crystal  system  method  remark  result
fcc Rh(110) surface with one C adatom per surface cell  123 Å² surface cell  r²SCAN  -  d(Rh–C), mean over bonds between added atoms and substrate 1.95 Å
face-centered cubic Rh(111) coated with a thin melt-quenched SiOCH film  layer of 55 atoms per nm², mean of 2 samples, 100 Å² surface cell  r²SCAN  a learned potential made the layer  d(Rh–C), mean over bonds between added atoms and substrate 1.98 Å; d(Rh–H), mean over bonds between added atoms and substrate 1.85 Å; d(Rh–Si), mean over bonds between added atoms and substrate 2.53 Å